Formula & Space group & Method & Minimum distance between any two atoms [angstrom] \\
\hline
TiGeSi & C2/c, #15 & PBE & 2.580 \\
Mg$_3$CdO$_4$ & C2/m, #12 & PBE & 2.091 \\
HfO$_2$ & C2/m, #12 & r2SCAN & 1.908 \\
W$_3$Ge$_2$Si$_4$ & C2/m, #12 & PBEsol & 2.582 \\